DFT results

With SCAN+rVV10, we obtain for neutral interstitial boron in T2-Ta5B2Si (relative to the pure elements, supercell of 32 atoms) (remark: doubtful: it includes the strain energy of another functional's geometry) a defect formation energy of 1.8 eV.
With SOGGA, we obtain for neutral nickel on the iron site in Fe2Pt3Ni3 (Pmmm) (relative to the pure elements, supercell of 32 atoms) (remark: doubtful: it includes the strain energy of another functional's geometry) a defect formation energy of 0.4 eV.
With r²SCAN, we obtain for a neutral S vacancy (next to 1 Sn and 2 Th) in Rb2ThSnS4 (P2/m) (32-atom cell, from the pure elements) a defect formation energy of 4.4 eV.
Calculations on the neutral copper interstitial in Mo2S3Se (Pmc2_1) (relative to the pure elements, supercell of 24 atoms) with PET-MAD-S 1.6+D3(BJ) (machine-learned potential) yield a defect formation energy of 0.6 eV.
With PET-OMat-S+D3(BJ) (machine-learned potential), we obtain for neutral selenium on the sulfur site in Y2SSeH2 (P-3m1) (relative to the pure elements, supercell of 54 atoms) a defect formation energy of 0.7 eV.
With HSE, we obtain for a neutral missing nickel atom (site 3 of 3) in PtNi5Al6 (Cmmm) (relative to the pure elements, supercell of 36 atoms) (remark: doubtful: it includes the strain energy of another functional's geometry) a defect formation energy of 1.0 eV.
Calculations on a neutral missing zirconium atom (site 2 of 2) in Zr3Pt4Sb4 (I-42m) (relative to the pure elements, supercell of 33 atoms) with r2SCAN+SOC (remark: doubtful: it includes the strain energy of another functional's geometry) yield a defect formation energy of 4.5 eV.
Calculations on a neutral missing arsenic atom in ZrPd5As (P4/mmm) (relative to the pure elements, supercell of 28 atoms) with HSE (remark: doubtful: it includes the strain energy of another functional's geometry) yield a defect formation energy of 1.3 eV.
With r²SCAN, we obtain for a neutral As vacancy (site 3 of 5) in In7GaAs5Sb3 (R3m) (48-atom cell, from the pure elements) a defect formation energy of 2.8 eV.
With LDA, we obtain for neutral barium on the strontium site in Ba2SrCa (P4mm) (relative to the pure elements, supercell of 32 atoms) (remark: doubtful: it includes the strain energy of another functional's geometry) a defect formation energy of -0.1 eV.
Calculations on a neutral missing platinum atom in MgRh2Pt (P4/mmm) (relative to the pure elements, supercell of 32 atoms) with r²SCAN yield a defect formation energy of 2.7 eV.
Calculations on neutral interstitial rhodium in La6RuIr2Rh (R3) (relative to the pure elements, supercell of 30 atoms) with MACE-MPA-0 (machine-learned potential) yield a defect formation energy of -0.8 eV.